rock-salt HfC (Fm-3m) by optB88-vdW => bulk modulus K 241 GPa [measured: bulk modulus 241 GPa (298 K)]
monoclinic ordered Si₂.₅Ge₀.₅C₂ (Cm), [100], [010] shear strain component = +4.5% by GFN1-xTB (tight binding) => elastic strain energy 6.165 meV per atom, tangential stress 3.292 GPa